Simulation summary

hexagonal Fe₆MgP₄ [P6̄m2], As on the P site (6-fold site), 1 of 12 replaced by LDA (remark: doubtful: it includes the strain energy of another functional's geometry) → substitution energy 1.25 eV
L21 AlCu₂Ti, Zn on the Al site, 1 of 8 replaced by HISS → mean density of states in a window of roughly ±0.4 eV centred on E_F 0.294 states/eV per atom
LaYGa2O6 [R32] by PBEsol → volume 11.3 Å³/atom
monoclinic V₂MgO₆ [C2/c], (001) surface plane, 8.1 Å thin film by HSE06 → theoretical band-gap energy 4.56 eV
hexagonal ZnKSb [P6̄m2], (112̄0) surface plane, 9.0 Å thin film by r2SCAN+SOC → γ_surf 0.47 J m-2
Co3AgCu2 [P3m1] by r²SCAN → a 2.575 Å, unit-cell parameter c 12.80 Å, calculated density 9.303 g/cm3, average nearest-neighbor distance ⟨d_NN⟩ 2.498 Å, shortest nearest-neighbor distance 2.408 Å
orthorhombic AgPt₅Ca₆ [Cmmm] by PBEsol → bulk elastic modulus 74 GPa
V7Ni6 [R-3m], Hf substituting for V (6-fold site), 1 in 28 by r²SCAN → substitution energy 0.79 eV
Ba4Bi2O [P21/m], neutral Li interstitial, 28-atom cell by HSE06 → theoretical largest E_g near the Fermi energy 0.916 eV, theoretical occupied-unoccupied gap 0.000 eV
tetragonal SnTi₂ [I4/mmm], (001) surface plane, 9.0 Å thin film by LDA → work function Φ 3.76 eV
tetragonal Rh₈W [I4/mmm], (100) surface plane, 8.1 Å thin film by LDA → mean density of states in a window of roughly ±0.2 eV centred on E_F 1.185 states/eV per atom
rhombohedral SnSr₄O₆ [R3̄c] by PBEsol → threshold energy for strong absorption (10 per micrometer) 4.323 eV, optical reflectivity at a wavelength of 589 nm 12.78 %, index of refraction n for 589 nm light 2.113, k at 589 nm 0.000, index of refraction n for 193 nm light 2.365, k at 193 nm 0.537